When an In vacancy near the Al2O3/InP(001) interface with In termination (9.4 Å into the InP from interface 2, the lower cation-terminated (001) face of InP against Al2O3, at a site bonded to 4 P) is calculated with HSE06 (remark: one site in one model; the defect moves or rebonds away from this site; this method missed its lab check), the E(+1/-3) − EV, with EV of InP is 1.10 eV, the E_CBM(InP) − ε(+1/-3) is 0.23 eV, the Et − Ev (+1/-3), a-Al2O3 is 2.32 eV and the trap depth below the conduction band of amorphous Al2O3, +1/-3 transition is 3.12 eV.